{"formula": "C-type Y2O3", "case": "Zr-Ca pair (Zr_Y–Ca_Y), S = 1/2 center of charge -1 and roughly C1 symmetry, on one Y site coordinated by 6 O at 2.28 Å on average and another by 6 O at 2.28 Å on average", "xc": "r2SCAN on HSE06 geometries", "total calcium spin population [electrons]": 0.00, "total oxygen spin population [electrons]": 0.40, "total yttrium spin population [electrons]": 0.37, "total zirconium spin population [electrons]": 0.23}